First-principles data

crystal	space group	system	theory	remark	result
antimony interstitial in amorphous W36Si14N50	-	largest-void insertion with ionic relaxation, mean of the per-site values	RPBE on r2SCAN geometries	not checked against measurements; a learned potential made the glass; the glass settled further at some sites	insertion energy relative to bulk Sb 1.52 eV
rhombohedral AlLaO3	R-3c	magnesium–vacancy defect pair (Mg_Al–v_Al), ground-state configuration in each charge state	DD-r2SCAN	rough, as the host's stress is far from linear; the pair may not be bound; not checked against measurements	lowest eigenvalue of the elastic dipole tensor in charge state -4, with the Fermi level at the VBM (positive for lattice expansion) 20.5 eV; intermediate principal double-force moment of the defect (elastic dipole, positive = expansive), charge -4, Fermi level at the top of the valence band 23.6 eV; largest principal value of the elastic dipole tensor in charge state -4 with the Fermi level at the VBM (positive for lattice expansion) 24.6 eV
Al3Cu2	P-3m1	N at a vacancy of Cu near Cu on Al's site, on one Al 2d site	DFT-r2SCAN	not checked against measurements	formation energy relative to that of interstitial N next to a vacancy of Al, vacancy on the 2d Al site, in a hole beside the vacant site -1.21 eV
3C-SiC	F-43m	Zn on Si's site, 3C polytype, charge +1, spin 3/2, about Td symmetry, nucleus: Si with 4 C at 1.88 to 1.89 Å, 4.64 Å from the atom with the most spin, mean of 12 alike	DFT-HSE06	-	Voronoi spin population of the atom 0.004 electrons; l = 1 component of the spin population in the atom's PAW sphere 0.002 electrons; d contribution to the site's PAW-sphere spin magnetisation 0.001 electrons
cubic Y2O3	Ia-3	Cu on Y's site, charge 0, spin 1, on the Y site with 6 O at a mean 2.28 Å, about S6 symmetry, nucleus: Y with 6 O at 2.25 to 2.32 Å, 3.44 Å from the atom with the most spin, mean of 6 alike	DFT-HSE06	hardly checked against measurements for such a metal; the isotropic part lacks core polarization	⁸⁹Y hyperfine A-tensor eigenvalue of smallest magnitude 0.85 MHz; yttrium-89 principal hyperfine coupling of intermediate magnitude 1.17 MHz; largest-magnitude principal value of the ⁸⁹Y hyperfine tensor 1.32 MHz
(2×2)-O/Ru(0001), 0.25 ML in hcp hollow sites	-	band of the antisymmetric Ru-C stretch of CH bonded to two C and Ru (the lower in wavenumber of 2 such; 3 modes per cell) at the reacting site after the step RuCp2 → C10H9Ru* + H* (RuCp2 dissociates at a C-H bond of a ring), A_cell = 1.0 nm²	r2SCAN+rVV10	the product may have lower forms	d_avg of the bonds involved in the stretching mode 2.182 Å; axial component of the bond's Cartesian interatomic force constant 6.2 eV/Å²; proportion of the band due to the named motion 64 %
bixbyite In2O3	Ia-3	aluminum–zinc defect pair (Al_In–Zn_In), charge 0, spin 1/2, on the In site with 6 O at a mean 2.18 Å and the In site with 6 O at a mean 2.19 Å, about C1 symmetry, nucleus: Zn with 4 O at 2.01 to 2.14 Å, part of the defect, 2.65 Å from the atom with the most spin	DD-PBE0 on HSE06 geometries	a lower, rearranged state exists; the isotropic part lacks core polarization	a_iso(⁶⁷Zn) -16.5 MHz; axial component (A∥ − A_iso)/2 of the ⁶⁷Zn hyperfine tensor 1.07 MHz
surface reaction SiH2I2_ad → SiHI2_ad + H_ad on Si-terminated TaSi2(10-12) in the presence of 9.2 coadsorbed Cl per nm²	-	lateral cell area: 1.53 nm²	harmonic transition-state theory on RPBE//rev-vdW-DF2	the layer has a lower arrangement that the search missed; the surface itself rearranges; counts from the reactant's rearranged layer; the top may be too high, as its layer is in a higher form than the reactant's; may include a further rebuilding of the surface; the layer is metastable	log10 of the unblocked reaction probability per gas-surface encounter at 300 °C (no blocking by the layer) -32.4
intermediate in the aqueous oxidation of Ge(OH)3-SiH3 (a cluster model of SiGe) by ClO⁻ at the Ge-Si bond	-	3 further explicit waters, etchant at 1 mol/L, multistep oxidation; at this point: with the bond whole	ωB97M-V/SMD//B3LYP-D4	-	Ge-Si WBO (bond to leaving group) 0.76; IAO net charge q(Ge) of the central atom 1.24 e; IAO atomic charge on the departing Si atom 0.58 e
amorphous Ga-Zn-O with Ga:Zn = 1:5	-	O atom (bonded to 2 Ga and 1 Zn; 3.69 Å from the defect) at interstitial H (charge -1; as H on metal; nearest metals Zn at 1.8 Å, Zn at 1.8 Å, Zn at 2.6 Å, Zn at 2.8 Å and Zn at 2.8 Å)	DFT-r2SCAN	such values missed their lab check; a learned potential made the glass; usually not the lowest form at this charge; the sign means little, as η is near 1	C_Q (e²qQ/h) of ¹⁷O 5.19 MHz; asymmetry η_Q of the quadrupole coupling tensor 0.91
single Y atom adsorbed on Rh(110)	-	-	transition-state theory on PBEsol	the same calculation in r2SCAN+rVV10 missed its lab check on barriers	Γ_hop per path in the second easiest direction at 25 °C 9.2e-10 s⁻¹; Γ_hop per path in the second easiest direction at 100 °C 1.7e-05 s⁻¹; Γ_hop per path in the second easiest direction at 250 °C 1.2 s⁻¹; Γ_hop per path in the second easiest direction at 400 °C 580 s⁻¹
an N dangling bond (backed by two Si) with S in place of the N near the interface of Si3N4 on the polar faces of GaN	-	5.4 Å into the amorphous Si3N4 from interface 1, the Ga face, (0001), of GaN against Si3N4	DFT-HSE06	one site in one model; the glass itself may hold the carrier; this method missed its lab check	E(+1/0) − E_V, with E_V of GaN 0.61 eV
Σ3 (111)[1-10] symmetric tilt CSL boundary in CsCl-type RuAl with Ru substituted by Zn	-	solute concentration at the boundary of 1 atom/0.62 nm²	RPBE	not checked against measurements	energy of the solute at its most stable segregation site minus that on a substitutional site in bulk RuAl -0.12 eV
quartz (SiO2)	P3221	arsenic–carbon defect pair (As_Si–C_O), net magnetization 0 μB (q = -1), 1 μB (q = -2), metastable geometry for q = -1	HISS	it has rearranged away from the named sites; one charge is never the lowest (negative U); the pair isn't bound at some charges; this method missed its lab check	(-/2-) charge transition level above the VBM 7.95 eV; (-/2-) charge transition level below the CBM 1.02 eV
H_i near the interfaces of the HfO2/SiO2/Si(110) stack	-	6.5 Å from interface 1 into the Si, upper Si(110)–SiO2 interface, q = +1: bonded to 2 Si, q = -1: bonded to 1 Si	TASK	one site in one model; shallow levels aren't counted	stable defect charge at E_F − E_V = 0, with E_V that of Si 1 e; equilibrium defect charge for the Fermi level at E_C of Si -1 e
GaInZnO4	R3m	cerium substitutional on indium (Ce_In), ordered model, q = +1, n_def = 1×10²⁰ cm⁻³, without phonon-carrier scattering	PBEsol (partly with r2SCAN force constants) + T-matrix and Boltzmann transport	the same calculation in r2SCAN missed its lab check on dopants that give free carriers; the defect's scattering is probably a little low; the real, disordered material conducts heat much less well	lattice thermal conductivity perpendicular to the c axis at 300 K 23.7 W/(m K); lattice thermal conductivity along the c axis at 300 K 15.9 W/(m K)
m-HfO2	-	aluminum–aluminum defect pair (Al_Hf–Al_Hf), net magnetization 1 μB (q = -1), 0 μB (q = -2), metastable geometry for q = -1	DFT-HSE06	one charge is never the lowest (negative U)	(-/2-) charge transition level above the VBM 1.14 eV; (-/2-) charge transition level below the CBM 4.58 eV
an O vacancy near the interface of amorphous SiO2 on amorphous InGaZnO4	-	0.1 Å into the amorphous SiO2 from interface 2	DFT-HSE06	one site in one model; a metastable level; a nearby site is lower; a lower state of another sort isn't counted; this method missed its lab check	+2/+1 trap level above the valence band edge of amorphous InGaZnO4 2.59 eV
amorphous phase of In-Ga-Zn-O with 1:2:1 cation stoichiometry	-	In atom (bonded to 6 O; to 7 O without the defect; 2.39 Å from the defect) at interstitial H (charge +1; as a hydroxyl; nearest metals Zn at 2.3 Å, In at 2.4 Å, Ga at 2.6 Å, In at 2.6 Å and Ga at 2.8 Å)	LAK on r2SCAN geometries	such values missed their lab check, which had only other elements; a learned potential made the glass	¹¹⁵In NQCC (C_Q) -114 MHz
TiN(100) with 3 F substituted for each N at 2.8 per nm², from the bare surface	-	recoil ejection of Ti from the surface, out-of-plane outward kick to Ti, surface bonds 1 Ti-N and 4 Ti-F, 0.20 Å below the highest atom, 0.71 nm² cell, T 0 K	r2SCAN molecular dynamics	not checked against measurements; the free atom's calculated spin isn't the real one's	estimated asymptotic outward kinetic energy of Ti for an initial recoil energy of 9.018 eV 0.16 eV; estimated asymptotic outward kinetic energy of Ti for an initial recoil energy of 9.597 eV 0.73 eV; estimated asymptotic outward kinetic energy of Ti for an initial recoil energy of 15.26 eV 5.90 eV
CoCl_ad on the CoSi(100) facet terminated by both Co and Si and already bearing H adatoms at an areal density of 15.4 nm⁻²	-	lateral cell area: 1.17 nm²	rev-vdW-DF2	the program warned about an electronic state	smallest bond length between Co of the adsorbate and Si of the surface 2.21 Å; d_min(Co_ads-Co_surf) 2.59 Å; Co–Cl bond length in the adsorbate 2.15 Å
rutile TiO2	P42/mnm	Ag on Ti's site, charge -2, spin 1/2, about C2h symmetry, nucleus: Ti with 6 O at 1.87 to 2.05 Å, 3.49 Å from the atom with the most spin, mean of 2 alike	r2SCAN on HSE06 geometries	not checked against measurements	⁴⁷Ti quadrupolar coupling constant -14.2 MHz
hydroxyl-terminated hexagonal La2O3(0001) with a surface OH density of 10.0 nm⁻²	-	surface O atom (bonded to O and 3 La; 2.7 Å below the adsorbate-free surface's top heavy atom) beside reacted F2 (split into 2 × F (on La)), surface coverage 0.83 nm⁻²	r2SCAN on r2SCAN+rVV10 geometries	one of several forms of this termination; the surface is metastable, as it has a lower form; other products may be lower; a little less sure, as it converged slowly	Bader charge on core-ionised O, counting the hole's positive charge -0.43 e
the gas-phase dissociative electron attachment e⁻ + Ni(OH)(iPr-amd) → Ni(OH) + iPr-amd⁻	-	iPr-amd: N,N'-diisopropylacetamidinato	PBE0-D3(BJ)//ωB97X-D3(BJ)	not checked against measurements	0 K thermochemical threshold energy 1.98 eV
monoclinic Ga2O3	-	carbon–vacancy defect pair (C_O–v_O), at O sites with 3 Ga neighbors (average 1.91 Å) and 4 Ga neighbors (average 2.01 Å), spin moment 1 μB in the +1 charge state and 0 μB in the 0 charge state, with the 0 charge state in a metastable structure	DFT-HSE06	one charge is never the lowest (negative U); such energies were too low in their lab check	vertical photoionization energy for electron emission from charge state 0 1.99 eV
pristine p(2×2)-reconstructed Ge(100) with buckled dimers	-	surface Ge atom (bonded to 3 Ge, and to Al of the adsorbate; 0.2 Å below the adsorbate-free surface's top heavy atom) beside intact adsorbed AlMe2(OiPr), surface coverage 0.78 nm⁻²	r2SCAN ΔSCF on r2SCAN+rVV10 geometries	its lab check passed, but had no case like this; a 3p hole stands in for the 3d one	Ge 3d5/2 binding energy (referenced to the vacuum level of the adsorbate-free surface, calibrated to one measured line) 33.37 eV; XPS chemical shift of Ge 3d5/2 from the substrate component -0.43 eV; Ge 3d5/2 CLS in the initial-state approximation, relative to the substrate peak -0.48 eV; Ge 3d5/2 XPS shift due to final-state effects, measured from the substrate's own peak 0.05 eV
amorphous phase of In-Ga-Zn-O with 2:3:1 cation stoichiometry	-	O atom (bonded to 3 In at 2.05 to 2.11 Å), quenched structure 7, no defects	LAK on r2SCAN geometries	such values missed their lab check; a learned potential made the glass	C_Q (e²qQ/h) of ¹⁷O 3.78 MHz
TiSi2	Fddd	I bound to the Si vacancy, I coordination: 5 Ti + 9 Si, incl. E_f of the Si vacancy, μ_I from I2(g), μ_Si from elemental Si	r2SCAN+rVV10 on rescaled r2SCAN geometries	not checked against measurements	solution energy without ZPE correction 2.40 eV; E_sol incl. r2SCAN ZPE 2.43 eV
amorphous In-Zn-O with In:Zn = 1:1	-	O atom (bonded to 3 In and 1 Zn; 2.84 Å from the defect) at interstitial H (charge -1; as a hydroxyl; nearest metals In at 2.5 Å, In at 2.7 Å, In at 2.8 Å, In at 2.8 Å and In at 3.1 Å)	DFT-r2SCAN	not checked against measurements; a learned potential made the glass; it may ionize in a larger cell; metals trap two of the electrons, and in HSE06 such forms are almost never as stable as charge +1; without the cell's charged background, about 0.2 eV higher per unit of positive charge; with the core hole its sign may differ	initial-state O 1s core-level binding energy shift relative to the O average in the defect-free film 0.01 eV; O 1s BE shift (initial state only, same atom, defective minus pristine) -0.24 eV
monoclinic ZrO2	P21/c	vanadium substitutional on zirconium, ground-state configuration in each charge state	DD-r2SCAN	not checked against measurements	ΔV_rel (q = -1, E_F = E_V) -2.6 Å^3; relaxation volume for q = -1, E_F at the CBM -2.9 Å^3
InP	-	rhodium substitutional on indium (Rh_In), spin-polarized, total moment 1 μB at charge state +1 and 2 μB at charge state 0	DD-r2SCAN	the spin is unsure; such barriers missed their lab check, and real ones can be far lower	Marcus electron-capture barrier, q = +1 0.83 eV; nonradiative hole capture barrier in the Marcus approximation, charge state 0 before capture 0.22 eV
HfN(110)/Pca2_1-Hf0.5Zr0.5O2(001)/HfN(110) heterostructure under short-circuit boundary conditions	-	d = 8 cation planes, ordered cation sublattice, B1-phase HfN strained to be commensurate with the film, one domain, abrupt junctions, P referred to the cubic fluorite parent phase	PBEsol with a finer k-mesh on r2SCAN+rVV10 geometries	the same calculation in HSE06 missed its lab check; the electrode is strained by up to 5.1%; a band edge may be pinned at the Fermi level; electrons in the film probably pin an interface's barrier	Schottky barrier for electrons Φ_Bn (P away from the contact) 0.77 eV; E_C − E_F at the interface that the polarisation points towards 0.19 eV; hole barrier Φ_h at the interface with negative bound polarization charge 3.23 eV; p-type SBH (polarization into the interface) 3.81 eV